According to PBE0-D3(BJ), the gas-phase reaction CoCp(CO)(N2) → CoCp(CO) + N2 (remark: this method missed its lab check; a ground state's spin is unsure) has a ΔH_diss(298 K) of the bond of 26.5 kJ mol⁻¹ and a molar reaction entropy Δ_rS_m at 298 K and 1 bar of 160 J/(mol K).